Calculated properties

* gaseous Ga(acac)3, from the crystal with space group P21/c, Z = 4 per primitive cell, hypothetical packing taken from the Al analogue: rev-vdW-DF2 lowest ω_harm 6 1/cm
* gaseous W(C3H6N2)(CO)5 (C3H6N2 has SMILES [C-]1=[NH+]CCN1), from the crystal with space group P-1, 2 formula units per primitive cell: rev-vdW-DF2 lowest ω_harm 9 1/cm
* gaseous Fe(C5H4SiMe3)2 (C5H4SiMe3 has SMILES C[Si](C)(C)c1cc[cH-]c1), from the crystal with space group P21/c, 2 formula units per primitive cell: rev-vdW-DF2 lowest ω_harm 15 1/cm